Simulation summary

| Formula | Space group | Case | Theory | Remark | Result |
|---|---|---|---|---|---|
| diamond cubic Si | Fd-3m | interstitial W, charge 0, atom: Si with 4 Si at 2.33 to 2.40 Å and 1 W at 2.43 Å, 2.4 Å from the defect | HSE06 ΔSCF on r2SCAN geometries | such values missed their lab check; one k-point can split like atoms by about 0.3 eV; the frozen core may make Si's shifts 10 to 20% too large | Si 2p core-level binding energy shift from the defect-free crystal 0.33 eV |
| SiO2 on polar 4H-SiC surfaces | - | Si atom (bonded to 4 C at 1.89 Å; 3.6 Å from the defect's centre; 5.7 Å into the 4H-SiC from the interface at the Si face (0001) of 4H-SiC) at interstitial H (charge -1; 2.5 Å into the 4H-SiC from the interface at the Si face (0001) of 4H-SiC) in a stack | PBEsol ΔSCF on HSE06 geometries | atoms' shifts narrowly missed their lab check; one small model of the interface; the frozen core made Si's shifts 12% too large in test molecules | Si 2p BE shift vs. the same atom without the defect -0.43 eV; initial-state part of the defect-induced Si 2p BE shift (same atom, with vs. without the defect) -0.44 eV; final-state (screening) contribution to the Si 2p binding energy shift relative to the same atom in the defect-free structure 0.01 eV |
| SiO2 on Si(001) under 1.5% biaxial tension | - | Si atom (bonded to 1 H at 1.49 Å and 4 O at 1.69 to 1.75 Å; bonded to the added H; 4.3 Å into the amorphous SiO2 from the interface) at interstitial H (charge -1; 5.3 Å into the amorphous SiO2 from the interface) in a stack | HSE06 ΔSCF | atoms' shifts narrowly missed their lab check; one small model of the interface; the frozen core made Si's shifts 12% too large in test molecules; includes this model's interface dipole | Si 2p binding energy shift with respect to the average in the interior of defect-free silicon 2.11 eV |
| α-quartz silicon(IV) oxide | - | complex formed by P at the Si position and an O vacancy, charge -1, atom: Si with 4 O at 1.63 to 1.88 Å and 1 P at 2.33 Å, 1.2 Å from the defect | r2SCAN ΔSCF | such values missed their lab check; the frozen core may make Si's shifts 10 to 20% too large | Si 2p core-level binding energy shift from the defect-free crystal -1.82 eV; initial-state term of ΔE_B(Si 2p) (defective minus perfect crystal) -1.06 eV; final-state term of the Si 2p CLS (referenced to the defect-free bulk) -0.76 eV |
| HfO2 on Si(001) with an interfacial SiO2 layer | - | Si atom (bonded to 3 O at 1.63 to 1.65 Å and 1 Si at 2.41 Å; 1.4 Å from the defect's centre; 1.4 Å into the amorphous SiO2 from the SiO2/HfO2 interface nearest the channel's upper face) at an O vacancy (charge 0; 2.7 Å into the amorphous SiO2 from the SiO2/HfO2 interface nearest the channel's upper face) in a stack | PBEsol ΔSCF on HSE06 geometries | atoms' shifts narrowly missed their lab check; one small model of the interface; the frozen core made Si's shifts 12% too large in test molecules; includes this model's interface dipole | Si 2p binding energy shift with respect to the average in the interior of defect-free silicon 2.59 eV; initial-state Si 2p CLS vs. the mean line of the defect-free Si interior 1.08 eV; Si 2p BE shift due to core-hole screening, relative to the mean line inside the Si in the absence of the defect 1.51 eV |
| SiO2 on strain-free, (001)-oriented Si0.75Ge0.25 | - | Si atom (bonded to 4 O at 1.60 to 1.62 Å; 5.6 Å into the amorphous SiO2 from the interface) in a stack | HSE06 ΔSCF | atoms' shifts narrowly missed their lab check; one small model of the interface; the alloy is an ordered stand-in; the frozen core made Si's shifts 12% too large in test molecules; includes this model's interface dipole | Si 2p core-level shift with respect to the mean binding energy in the Si0.75Ge0.25 interior 4.13 eV |